Simulation summary

compound & space group & case & functional & remark & result \\
\hline
[Ce(SO$_{4}$)(H$_{2}$O)$_{7}$]²⁺ complex in water & - & tricapped trigonal prismatic, singlet, ligand bound by 2 sulfuryl O; ligand, in any protonation state: sulfate & B3LYP-D4/C-PCM with no outer waters & - & shortest bond length from Ce to the ligand's sulfuryl O 2.323 Å; longest bond length from Ce to the ligand's sulfuryl O 2.353 Å; shortest bond length from Ce to water 2.462 Å; longest bond length from Ce to water 2.499 Å \\
β-Ga$_{2}$O$_{3}$ & C2/m & pair made of interstitial oxygen and gallium-site tin, charge 0, spin 1/2, on the Ga site with 6 O at a mean 2.00 Å, about C1 symmetry, nucleus: O with 3 Ga at 1.84 to 1.93 Å, 2.15 Å from the atom with the most spin & r2SCAN on HSE06 geometries & this charge is never the stable one; in a test radical the isotropic part was over 25% off the all-electron value & isotropic ¹⁷O hyperfine coupling a -62.1 MHz; axial ¹⁷O hyperfine coupling b (A∥ = a + 2b) -31.9 MHz \\
clean GaN(10$\bar{1}$0) & - & band of the antisymmetric Ga-N stretch of N bonded to three Ga and Hf (mixed with the motion of the slab's own bonds; Ga-N stretch of N bonded to three Ga and Hf; the 2nd highest in wavenumber of 3 such; 2 modes per cell) at the reacting site after the step HfCl4 → HfCl3* + Cl*, A$_{cell}$ = 1.0 nm² & r2SCAN+rVV10 & the product may have lower forms & mean length of the stretching bonds 1.972 Å; Cartesian force constant between the bond's two atoms (along the bond) 6.8 eV/Å²; share of the named motion in the band 35 % \\
the product complex of the gas-phase protolysis NiCl2 + HI → NiClI + HCl & - & triplet & ωB97M-V//ωB97X-D3(BJ) & not checked against measurements & enthalpy at 298 K relative to the separated reactants -51.6 kJ/mol \\
gaseous Mg(EtCp) & - & name: (ethylcyclopentadienyl)magnesium & G0W0@ωB97X-D3(BJ)//ωB97X-D3(BJ) & not checked against measurements & binding energy of occupied level 1 (counted from the highest, with levels of like energy grouped) 6.8 eV; binding energy of occupied level 2 (counted from the highest, with levels of like energy grouped) 8.4 eV; binding energy of occupied level 3 (counted from the highest, with levels of like energy grouped) 8.6 eV; binding energy of occupied level 4 (counted from the highest, with levels of like energy grouped) 12.0 eV; binding energy of occupied level 5 (counted from the highest, with levels of like energy grouped) 12.2 eV; binding energy of occupied level 6 (counted from the highest, with levels of like energy grouped) 12.8 eV \\
cleavage of the Si–O bond by H$_{3}$PO$_{4}$ in water for the Si(OSiH$_{3}$)(OH)$_{2}$-OSiH$_{3}$ cluster model of SiO$_{2}$ & - & microsolvated by 2 extra waters, 1 mol/L etchant, associative route & LC-ωPBE-D3(BJ)/SMD//B3LYP-D4 & this method missed its lab check; in ωB97M-V/SMD it lies below a neighboring minimum, so is no barrier from that side & Gibbs energy of the third transition state relative to the separated reactants (Si-O breaks, 25 °C) 57.9 kJ/mol \\
tetragonal P4mm PbTiO$_{3}$(001) ferroelectric capacitor with Pt(001) electrodes under short-circuit boundary conditions & - & 17 cation monolayers, PbO terminal planes, fcc Pt electrodes at the film's in-plane lattice, atomically sharp monodomain model, top-interface terminating cations all swapped for Ba, P↓ (away from the top interface) & r2SCAN+rVV10 & not checked against measurements & out-of-plane zero-field polarization of the structure in the film's middle 85.2 μC/cm²; electric displacement field in the film's middle 84.1 μC/cm²; out-of-plane strain in the film's middle (relative to the bulk at the same in-plane lattice) -0.7 %; mean out-of-plane polar cation-anion offset in the bulk 0.41 Å \\
bare Cu(111) & - & O atom (in ClO2W; bonded to W, and to Cu of the surface; one of 2 alike) of reacted WO2Cl2 (split into ClO2W (on Cu) and Cl (on Cu)), coverage 1.14 per nm² & PBEsol ΔSCF on r2SCAN+rVV10 geometries & its lab check passed, but had no case like this; other products may be lower & core-level O 1s binding energy (from the Fermi level, calibrated to one measured line) 530.40 eV \\